{"formula": "Ru(dmbd)(CO)3 adsorbed on Ru(0001) precovered with 7.5 H per nm²", "case": "1.59 nm² cell, dmbd: 2,3-dimethylbutadiene", "xc": "r²SCAN+rVV10//rev-vdW-DF2", "remark": "the same calculation in rev-vdW-DF2 missed its lab check on clean surfaces; a ligand is bound by another atom than usual; an adsorbed state may be short-lived", "adsorption energy relative to that on the clean surface (positive = destabilized) [eV]": 0.29}
{"formula": "Mo(C6H6) adsorbed on Mo(110) with an O precoverage of 8.0 nm⁻²", "case": "1.12 nm² cell", "xc": "optB88-vdW//rev-vdW-DF2", "remark": "the same calculation in rev-vdW-DF2 missed its lab check on clean surfaces; it binds differently on the clean surface", "adsorption energy relative to that on the clean surface (positive = destabilized) [eV]": 0.66}
{"formula": "RhCl(PF3)2 adsorbed on Rh(111) with an Cl precoverage of 6.4 nm⁻²", "case": "1.57 nm² cell", "xc": "RPBE//rev-vdW-DF2", "remark": "the same calculation in rev-vdW-DF2 missed its lab check on clean surfaces; it may split as it lands", "adsorption energy relative to that on the clean surface (positive = destabilized) [eV]": 1.63}
{"formula": "MeCp adsorbed on Ir(111) precovered with 5.6 CO per nm²", "case": "1.61 nm² cell", "xc": "r²SCAN+rVV10//rev-vdW-DF2", "remark": "the same calculation in rev-vdW-DF2 missed its lab check on clean surfaces; the clean surface's cell may differ in width", "adsorption energy relative to that on the clean surface (positive = destabilized) [eV]": 0.31}